Computed values

At the PBEsol level, Hf3GaC2 (P63/mmc, no. 194) shows a density of 11.82 g/cc, an energy above the convex hull of competing phases of -13 meV atom⁻¹ and a density of states at the Fermi level of 0.23 per eV per atom.
At the rev-vdW-DF2 level, AgSbTe (C2/m) shows a density of 6.50 g/cc, an energy above the convex hull of competing phases of 130 meV atom⁻¹ and a density of states at the Fermi level of 0.17 per eV per atom.
At the r2SCAN+rVV10 level, Ta3Ga2 (P4/mbm, no. 127) shows a density of 13.92 g/cc, an energy above the convex hull of competing phases of -42 meV atom⁻¹, an E_coh of 6.60 eV/atom and a density of states at the Fermi level of 0.29 per eV per atom.
At the PBE0 level, CuMg8Al15O32 (R-3m, no. 166) shows a density of 3.69 g/cc and an energy above the convex hull of competing phases of 9 meV atom⁻¹.
According to r²SCAN, NdNi2Bi2 (P4/nmm, no. 129) has a density of 10.46 g/cc, an energy above the convex hull of competing phases of 131 meV atom⁻¹ and a density of states at the Fermi level of 0.43 per eV per atom.
At the r²SCAN level, β1-NdMg3 shows a density of 3.55 g/cc, an energy above the convex hull of competing phases of -35 meV atom⁻¹ and a density of states at the Fermi level of 0.45 per eV per atom.
According to r²SCAN, MgHf2Ni9 (P4/mmm) has a density of 10.24 g/cc, an energy above the convex hull of competing phases of 38 meV atom⁻¹, an E_coh of 5.03 eV/atom and a density of states at the Fermi level of 0.39 per eV per atom.
According to r²SCAN, Sr3Ga3SbSi2O14 (P321, no. 150) has a density of 4.80 g/cc, an energy above the convex hull of competing phases of -40 meV atom⁻¹ and an E_coh of 5.56 eV/atom.